DFT results

With HSE, we obtain for an interstitial H defect in the near-interface region of a HfO2/SiO2/Si0.5Ge0.5(001) stack with the Si0.5Ge0.5 strained to match Si (0.6 Å into the amorphous SiO2 from interface 1, the upper (001) face of Si0.5Ge0.5 against SiO2, bonded to 1 Ge + 1 Si at charge +1, bonded to 1 Si at charge -1) (remark: one site in one model; shallow levels aren't counted; its rebonding leaves an atom further out short of a bond; its depth differs with its charge) a stable charge state at the VBM of Si0.5Ge0.5 of 1 e and a charge state with the lowest formation energy for EF at the CBM of Si0.5Ge0.5 of -1 e.